First-principles data

## Si₂₈B₆P₄O₇₅ model of BPSG with three B and two P for every 14 Si, reaction P-O + H2O → P-OH + H-O of one molecule with one P-O bond, at one 1.57 Å bond picked as typical, with the attacked P bonded to 4 O, and the leaving O to 1 P and 1 Si at an angle of 127° to the bond
PBE0-D3(BJ) on r2SCAN+rVV10 geometries results
remark: not checked against measurements; the glass is a bond-switching model; other bonds change too
ΔE(free molecule + empty glass → pre-reaction complex): -0.35 eV

## amorphous Si₄₀O₄₀N₁₈C₁₀H₁₄ cell representing SiOCN with 11 at.% H, reaction Si-N + H2O → Si-OH + H-N of one molecule with one Si-N bond, at one 1.72 Å bond picked as typical, with the attacked Si bonded to 2 O and 2 N, and the leaving N to 3 Si at angles of 122° and 127° to the bond
rev-vdW-DF2 on r2SCAN+rVV10 geometries results
remark: not checked against measurements; the glass is a bond-switching model
ΔE(free molecule + empty glass → pre-reaction complex): -0.23 eV

## a-SiC:H (42 at.% H, Si₄₀C₄₄H₆₀), reaction Si-C + H2 → Si-H + H-C of one molecule with one Si-C bond, at one 1.88 Å bond picked as typical, with the attacked Si bonded to 1 H and 3 C, and the leaving C to 2 H and 2 Si at angles of 108°, 111° and 112° to the bond
r2SCAN+rVV10 results
remark: not checked against measurements; the glass is a bond-switching model
ΔE(free molecule + empty glass → pre-reaction complex): 0.20 eV

## non-crystalline Al₂SiO₅, reaction Si-O + HF → Si-F + H-O of one molecule with one Si-O bond, at one 1.7 Å bond picked as typical, with the attacked Si bonded to 4 O, and the leaving O to 2 Si and 1 Al at angles of 92° and 139° to the bond
r2SCAN on r2SCAN+rVV10 geometries results
remark: not checked against measurements; a learned potential made the glass; other bonds change too; the search is unsure in glasses with a metal; includes a lasting rearrangement of the glass
ΔE(free molecule + empty glass → pre-reaction complex): -0.17 eV

## FSG (SiOF) with 7 at.% F (modeled as Si₃₆F₈O₆₈), reaction Si-F + HF → Si-F + HF of one molecule with one Si-F bond, at one 1.58 Å bond picked for a low transition state, with the attacked Si bonded to F at 1.58, O at 1.60, O at 1.61 and O at 1.61 Å, and the leaving F to Si at 1.58 Å, the 2nd of 2 such
PBE0-D3(BJ) on r2SCAN+rVV10 geometries results
remark: not checked against measurements; the glass is a bond-switching model
ΔE(free molecule + empty glass → pre-reaction complex): -0.35 eV

## a-SiN:H with 20 at.% H (Si₄₄N₆₂H₂₆ model), reaction Si-H + CH3OH → Si-OCH3 + H2 of one molecule with one Si-H bond, at one 1.47 Å bond picked as typical, with the attacked Si bonded to H at 1.47, N at 1.70, N at 1.73 and N at 1.78 Å, and the leaving H to 1 Si
PBE0-D3(BJ) on r2SCAN+rVV10 geometries results
remark: not checked against measurements; the glass is a bond-switching model
ΔE(free molecule + empty glass → pre-reaction complex): 0.34 eV

## glassy SiO₂ of low density, reaction Si-O + H2O → Si-OH + H-O of one molecule with one Si-O bond, at one 1.63 Å bond picked for a low transition state, with the attacked Si bonded to 4 O, and the leaving O to 2 Si at an angle of 125° to the bond
PBE0-D3(BJ) on r2SCAN+rVV10 geometries results
remark: not checked against measurements; the glass is a bond-switching model
ΔE(free molecule + empty glass → pre-reaction complex): -0.48 eV

## Si-rich hydrogenated amorphous silicon nitride (a-SiN:H, 13 at.% H, Si₅₂N₅₆H₁₆ supercell), reaction Si-Si + HF → Si-F + H-Si of one molecule with one Si-Si bond, at one 2.6 Å bond picked for a low transition state, with the attacked Si bonded to 2 N and 2 Si, and the leaving Si to 1 N and 3 Si at angles of 109°, 112° and 126° to the bond
r2SCAN+rVV10 results
remark: not checked against measurements; the glass is a bond-switching model
ΔE(free molecule + empty glass → pre-reaction complex): -0.73 eV

## non-crystalline HfO₂, reaction Hf-O + H2O → Hf-OH + H-O of one molecule with one Hf-O bond, at one 2.08 Å bond picked for a low transition state, with the attacked Hf bonded to 6 O, and the leaving O to 3 Hf at angles of 106° and 147° to the bond
r2SCAN on r2SCAN+rVV10 geometries results
remark: not checked against measurements; a learned potential made the glass; other bonds change too; the search is unsure in glasses with a metal
ΔE(free molecule + empty glass → pre-reaction complex): -1.03 eV

## Si₃₆O₇₅H₆ model of amorphous SiO₂ with a 1:6 OH-to-Si ratio, reaction Si-O + HCl → Si-Cl + H-O of one molecule with one Si-O bond, at one 1.64 Å bond picked for a low transition state, with the attacked Si bonded to 4 O, and the leaving O to 2 Si at an angle of 125° to the bond
r2SCAN on r2SCAN+rVV10 geometries results
remark: not checked against measurements; the glass is a bond-switching model
ΔE(free molecule + empty glass → pre-reaction complex): -0.18 eV

## non-crystalline Si₂N₂O, reaction Si-O + H2 → Si-H + H-O of one molecule with one Si-O bond, at one 1.64 Å bond picked as typical, with the attacked Si bonded to 1 O and 3 N, and the leaving O to 2 Si at an angle of 157° to the bond
rev-vdW-DF2 on r2SCAN+rVV10 geometries results
remark: not checked against measurements; a learned potential made the glass
ΔE(free molecule + empty glass → pre-reaction complex): 0.10 eV

## non-crystalline ZrO₂, reaction Zr-O + H2O → Zr-OH + H-O of one molecule with one Zr-O bond, at one 2.01 Å bond picked for a low transition state, with the attacked Zr bonded to 7 O, and the leaving O to 2 Zr at an angle of 150° to the bond
r2SCAN on r2SCAN+rVV10 geometries results
remark: not checked against measurements; a learned potential made the glass; other bonds change too; the search is unsure in glasses with a metal
ΔE(free molecule + empty glass → pre-reaction complex): -0.23 eV